* CsPtGa<sub>4</sub>Sn<sub>2</sub> [P4/mmm, #123]: r²SCAN magnetic moment 0.0 Bohr magnetons per atom
* GaBAs<sub>2</sub> [I-42d, #122]: r²SCAN G-modulus 78 GPa, elastic modulus 185 GPa
* Ce<sub>4</sub>N<sub>3</sub> [Pm-3m, #221]: r²SCAN (remark: the magnetic order is undecided) magnetic moment 0.0 Bohr magnetons per atom
* spinel Na<sub>2</sub>WO<sub>4</sub>: G0W0@r2SCAN (with r2SCAN's spin-orbit coupling added) theoretical E<sub>g</sub>^dir (G0W0+SOC) 7.85 eV, theoretical direct QP gap minus fundamental QP gap (G_0W_0, SOC included) 0.00 eV
* cubic HoNi4Au intermetallic [#216]: r²SCAN bulk modulus B 165 GPa
* WONH [P3m1, #156]: r2SCAN+rVV10 enthalpy of formation -1.2 eV/atom
* Hg(HF<sub>2</sub>)F·H<sub>2</sub>O [P2<sub>1</sub>/m, #11], (0 0 1)-oriented surface: band alignment in G0W0 (on r2SCAN's bands) IP (G0W0) 11.08 eV, G0W0 electron affinity of the most stable surface 5.47 eV
* Ge3Se4 [C2/m], (110) surface: r²SCAN γ<sub>surf</sub> 0.1 J m-2
* Pd2Au10Sn3 [Cm], (23-1) surface, slab: large: RPBE H adsorption energy (RPBE) 0.05 eV, O adsorption energy (RPBE) 1.56 eV, RPBE adsorption energy difference E<sub>ads</sub>(H) − E<sub>ads</sub>(O) -1.51 eV
* Na2LiSn3N3 [Cmc21]: HSE06 theoretical VBM–CBM gap 1.9 eV
* andradite garnet Ca<sub>3</sub>Fe<sub>2</sub>Si<sub>3</sub>O<sub>12</sub>: r2SCAN+U largest local moment 4.07 Bohr magnetons, saturation magnetization 0.00 T, FM stabilisation energy against the most favourable competing order -7 meV per magnetic atom
* KBeP [P6<sub>3</sub>/mmc, #194]: r²SCAN mass per unit volume 2.11 g/cm^3, E<sub>hull</sub> (compound itself excluded from the hull) 34 meV per atom, atomization energy per atom 3.25 eV/atom
* IrBiSb [P2<sub>1</sub>/c, #14]: r²SCAN enthalpy of formation -0.3 eV/atom
* W<sub>3</sub>Ni<sub>4</sub>Pd<sub>4</sub> [C2/m, #12], V<sub>Ni</sub><sup>0</sup> defect, Ni-rich growth conditions: r²SCAN E<sub>form</sub> 1.9 eV
* Pt<sub>2</sub>As [P-62m, #189]: r²SCAN magnetic moment 0.0 Bohr magnetons per atom
* CsAgHfTe<sub>2</sub>Se [P2<sub>1</sub>/m, #11]: r2SCAN+rVV10 enthalpy of formation -1.1 eV/atom
* LiIrO3 [C2/m]: r²SCAN enthalpy of formation -1.2 eV/atom
* ZnBeGeSiN<sub>4</sub> [Pmc2<sub>1</sub>, #26]: HSE06 with spin-orbit coupling where it matters electron effective mass m* 0.35 m_e
* SrScS<sub>2</sub> [R-3m, #166]: r²SCAN magnetic moment 0.0 Bohr magnetons per atom
* LuCoScSbI<sub>2</sub> [R3m, #160]: HSE06 theoretical VBM–CBM gap 1.1 eV
* WMoO6 [Pmn21]: r2SCAN+D4 atomic volume 13 Å3/atom
* Li<sub>2</sub>CdGeSe<sub>2</sub>S<sub>2</sub> [Pmn2<sub>1</sub>, #31]: HSE06+D3 enthalpy of formation -0.9 eV/atom
* Gd<sub>3</sub>As<sub>5</sub>O<sub>12</sub> [I-43m, #217]: r²SCAN enthalpy of formation -2.3 eV/atom
* CrVSbO8 [C2221]: HSE06 theoretical smallest valence-to-conduction band separation at the same k-point 2.37 eV, theoretical band gap with SOC 2.37 eV
* LiLaC [P4/mmm, #123]: r2SCAN+rVV10 enthalpy of formation 0.2 eV/atom
* Sr<sub>12</sub>Ta<sub>7</sub>ReO<sub>32</sub> [P1, #1]: HSE06 atomic volume 15 Å3/atom
* CsAlTe2 [C2/c], (130) surface: r²SCAN γ<sub>surf</sub> 0.1 J m-2
* Li47TcO23N [Pm]: PBE0 (remark: the magnetic order is undecided) magnetic moment 0.1 Bohr magnetons per atom
* Ba<sub>8</sub>CaAl<sub>12</sub>GeO<sub>24</sub> [Pm-3m, #221]: r²SCAN enthalpy of formation -3.0 eV/atom
* Ti2Mo2Tc [R-3m]: r²SCAN magnetic moment 0.0 Bohr magnetons per atom
* Na<sub>18</sub>LiMg<sub>17</sub>RhBi<sub>17</sub> [Pm, #6]: r2SCAN+rVV10 theoretical VBM–CBM gap 0.0 eV
* TlNi2GeO3(AsO4) [P-3]: r2SCAN+U+rVV10 theoretical VBM–CBM gap 3.3 eV